First-principles data

With HSEsol, we obtain for AlRuKH6 [P312] (remark: doubtful) a directionally averaged hole effective mass (harmonic mean) of 2.550 m_0.